Calculated properties

At the HSE06 hybrid DFT level, a W_Hf-Al_Zr pair in ordered Hf0.5Zr0.5O2 (Pc) (polar orthorhombic phase, Hf and Zr in alternate (001) planes, charge -3, spin 1, about C1 symmetry, nucleus: Hf with 7 O at 2.07 to 2.22 Å, 3.31 Å from the atom with the most spin) shows a net spin within the atom's Voronoi cell of 0.023 electrons and an atomic d spin population ρ_d (PAW sphere) of 0.019 electrons.
According to DFT (PBEsol), TiAl3 (I4/mmm) (D0₂₂, (001)[110] shear, other stress components relaxed) (remark: past the first instability in r2SCAN) has a true shear stress τ at γ = 21% of 15.6 GPa, a true shear stress τ at γ = 22.8% of 15.9 GPa, a true shear stress τ at γ = 24.5% of 15.7 GPa and a true shear stress τ at γ = 28% of 14.7 GPa.
At the RPBE ΔSCF on r²SCAN+rVV10 geometries level, a Cl atom (in Cl4Mo; bonded to Mo, and to Ir of the surface; one of 3 alike) of the adsorbed product of the step MoCl5 → MoCl4* + Cl* on clean Ir(111) surface (adsorbate coverage of 0.98 per nm²) (remark: not checked against measurements; the product may have lower forms) shows a Cl 2p3/2 binding energy shift relative to Cl bonded to H in gas-phase HCl (work function of the adsorbate-free surface added) of -3.62 eV.
According to HSE06 hybrid DFT, Zr on Hf's site next to interstitial O in monoclinic HfO2 (P21/c) (charge -1, spin 1/2, about C1 symmetry) (remark: this charge is never the stable one) has a net unpaired spin on all hafnium atoms combined of -0.04 electrons, a net unpaired spin on all oxygen atoms combined of 1.04 electrons and a net unpaired spin on all zirconium atoms combined of 0.00 electrons.
According to r²SCAN+rVV10//rev-vdW-DF2, the splitting of Al(CH3)2Cl* into Al(CH3)Cl* and CH3* on the aluminum-terminated (110) face of Al3Ta already carrying 5.7 adsorbed iodine atoms per square nanometer (periodic surface cell of 1.4 square nanometres) (remark: the same calculation in rev-vdW-DF2 missed its lab check on clean surfaces' barriers; the surface itself rearranges; the saddle is mainly another motion than the bond's breaking; the clean surface's value is doubtful; it binds differently on the clean surface) has a change in transition-state energy from the clean surface, with both energies relative to the gas of 0.78 eV.
According to r²SCAN ΔSCF on r²SCAN+rVV10 geometries, a surface Mo atom (bonded to 10 Mo, and to Co of the adsorbate; 0.1 Å above the adsorbate-free surface's top heavy atom) beside intact adsorbed CoCp2 on clean Mo(110) surface (adsorbate coverage of 0.89 per nm²) (remark: its lab check passed, but had no case like this; partly dissociated, with a bond stretched by over 18%) has an E_B(Mo 3d5/2) (E_F = 0, calibrated to one experimental line) of 227.85 eV, a ΔBE(Mo 3d5/2) vs. the substrate peak of -0.04 eV, an initial-state contribution to the substrate-referenced molybdenum 3d5/2 binding-energy shift of 0.01 eV and a final-state component of the Mo 3d5/2 CLS (referenced to the substrate line) of -0.05 eV.
At the HISS level, a Zr_Si-Al_Si pair in α-quartz SiO2 (P3_221) (total magnetic moment 2 μB for q = +1 and 1 μB for q = 0, metastable configuration at q = +1) (remark: the same atoms are lower as another defect; from an extrapolated curve; such values missed their lab check) shows a Franck–Condon relaxation energy in charge state +1 after a vertical transition from charge state 0 of 1.40 eV and a Huang–Rhys S of the final charge state +1 after a vertical transition at the geometry of charge state 0 of 43.
At the binary-encounter-Bethe (BEB) theory on G0W0 levels//ωB97X-D3(BJ) level, gaseous Nb(NtBu)Cl3 (name: (tert-butylimido)trichloroniobium) (remark: not checked against measurements) shows an electron-impact TICS at 12 eV of 0.432 Å², an electron-impact TICS at 15 eV of 3.62 Å², an electron-impact TICS at 20 eV of 10.3 Å², an electron-impact TICS at 30 eV of 19.5 Å², an electron-impact TICS at 50 eV of 26.6 Å² and an electron-impact TICS at 70 eV of 28.0 Å².
According to r²SCAN with a full core hole, an O atom (neighbours Zn at 2.09 Å (which has 4 O), In at 2.17 Å (6 O), In at 2.26 Å (6 O), In at 2.27 Å (6 O), Zn at 2.34 Å (4 O)) in amorphous In-Zn oxide (In:Zn = 1:3) (defect-free, quenched sample 7, rearranged to a lower form, 1 eV broadening, energy scale calibrated to ZnO's measured peak) (remark: not checked against measurements; a learned potential made the glass) has an O K-edge absorption cross section at the 1st of 3 peaks of 1.08 Mb, a cross section at the 2nd of 3 maxima in the O K-edge NEXAFS of 0.75 Mb and a peak absorption cross section σ_peak at the oxygen K edge (3rd peak out of 3) of 0.80 Mb.
According to r2SCAN meta-GGA, an H atom (neighbours Zn at 1.82 Å (which has 3 O), In at 1.85 Å (4 O); nearest O at 2.33 and 2.58 Å) at an O vacancy holding one H (charge 0; as H on metal; the missing O was bonded to 2 In and 1 Ga; nearest metals In at 1.7 Å, In at 2.1 Å, Ga at 2.9 Å, Zn at 3.0 Å and Ga at 3.1 Å) in low-density amorphous InGaZnO4 (5.53 g/cm³) (remark: a learned potential made the glass; it may ionize in a larger cell; this form is never the stable one in HSE06) has an integrated s spin density within the atom's PAW sphere of 0.045 electrons.
At the r²SCAN + T-matrix and Boltzmann transport level, B_Ga in corundum-type Ga2O3 (1E20 defects/cm3 of charge +4, B relaxes away from the ideal site, no phonon scattering by carriers, direction-averaged) (remark: this method missed its lab check on dopants that give free carriers; the defect's scattering is probably a little low; rough, as an atom is too loosely held to be harmonic) shows a phonon thermal conductivity at 200 K of 12.7 W/(m K), a phonon thermal conductivity at 400 K of 7.69 W/(m K) and a phonon thermal conductivity at 600 K of 5.67 W/(m K).
According to r2SCAN meta-GGA, SnO2 (P4_2/mnm) (rutile-type, (001)[010] shear, all other stress components relaxed) (remark: on a k-mesh that may miss the band edges) has a theoretical band gap at 35.9% shear strain of 0.55 eV.